We ran ωB97M(2)//PBE0-D3(BJ) on the gas-phase reaction Ru(iPr-amd)2 + H2O → Ru(OH)(iPr-amd) + HiPr-amd (iPr-amd: N,N'-diisopropylacetamidinato) (remark: not checked against measurements) and found that its reaction enthalpy ΔH$_{r}$ at T = 298 K is 123.5 kJ/mol. We ran PBE0-D3(BJ) on the gas-phase reaction AlH2(dmap) → AlH(CH3N(CH2)CH2CH(CH3)O) + H2 (dmap: 1-dimethylamino-2-propoxide) (remark: the same calculation in ωB97M-V missed its lab check) and found that its reaction enthalpy Δ$_{r}$H at T = 298 K is 121.0 kJ/mol and its Δ$_{r}$S(298 K, 1 bar) is 113 J/(mol K). When the gas-phase reaction SiH3(NEt2) → SiH2 + HNEt2 is calculated with CCSD(T)//PBE0-D3(BJ) (remark: not checked against measurements), the reaction enthalpy ΔH$_{r}$ at T = 298 K is 265.2 kJ/mol. We ran r2SCAN-D4//PBE0-D3(BJ) on the gas-phase reaction RuF4 → RuF3 + F (remark: not checked against measurements) and found that its reaction enthalpy Δ$_{r}$H at T = 298 K is 388.5 kJ/mol.